Computed values

We ran Boltzmann equation in r2SCAN+U+rVV10 on CuCoO<sub>2</sub> delafossite (temperature: 300) and found that its average lattice thermal conductivity at 300 K (dispersion-corrected r2SCAN+U) is 124.70 W/mK, its r2SCAN+U BTE phonon thermal conductivity κ<sub>ph</sub> in the direction of poorest heat conduction at 300 K is 123.74 W/mK, its ratio of maximum to minimum directional lattice thermal conductivity at 300 K from the Boltzmann transport equation with r2SCAN+U is 1.01, its r2SCAN+U BTE mode-averaged phonon linewidth normalized by frequency at 300 K is 1.10 % and its off-diagonal share of the phonon thermal conductivity at 300 K in an r2SCAN+U BTE calculation is 0.00 %.

When AlB2-type YB2 (space group P6/mmm) is calculated with r2SCAN with the coupling to phonons, the Sommerfeld constant from r2SCAN with any spin-orbit coupling correction included is 2.84 mJ/(mol K²).